| Formula | Space group | Case | Theory | Result | measured |
|---|---|---|---|---|---|
| trigonal WTaTi2N4 | P3m1 | under biaxial strain of +3% in the (0001) plane | GGA-PBEsol | density of states within about 0.2 eV of the Fermi level 0.433 states/eV per atom; energy relative to the unstrained cell 39.14 meV/atom; mean in-plane stress, positive in tension 20.05 GPa | - |
| rock-salt InAs | - | - | GGA-PBEsol | density 6.971 g/cm³; mean distance to the nearest neighbour 2.827 Å; lattice constant a 5.654 Å; shortest distance from In to another atom 2.827 Å | InAs (phase not stated): density = 5.67 g/cm³ (single crystal, 4 K) |